Ge2Bi2Te5 (R3m), In substituting for Ge (site 2 of 2), 1 in 8
functional: rVV10
substitutional energy: -0.12 eV

MgFeF4 (C2/c, #15)
functional: r2SCAN+rVV10
largest local magnetic moment (spin contribution): 3.715 μ_B

HfNi2ZnAl4 (I4/mmm, #139), neutral Ni-on-Zn antisite, pure-element reservoirs, 32-atom supercell
functional: r2SCAN+rVV10
ΔEf: 0.38 eV

Mn2NiAs (F-43m, #216)
functional: DFT-PBEsol
length of lattice vector a: 5.710 Å
mass density: 8.687 g/cm³
average nearest-neighbor distance ⟨dNN⟩: 2.473 Å
mean separation ⟨d⟩ between nickel and its 8 closest neighbors: 2.473 Å